Simulation summary

## GaS (space group R-3m), (0001) surface
r²SCAN+rVV10 results
surface energy γ: 0.13 J/m²

## MgGeAs2 (space group I-42d)
AMSET without the carriers' screening of phonons (r²SCAN's bands fitted to HSE06's, with spin-orbit coupling) results
Seebeck coefficient calculated with AMSET at 900 K and an electron concentration of 10¹⁹ cm⁻³: -484 μV K⁻¹
inverse electron lifetime due to polar phonons in the impurity-free crystal at 900 K: 59.8 per ps
relative contribution of polar optical phonons to electron scattering in the pure crystal at 900 K: 84 %
n-type electrical conductivity from AMSET at a carrier density of 10¹⁹ cm⁻³ and T = 900 K: 70 S/cm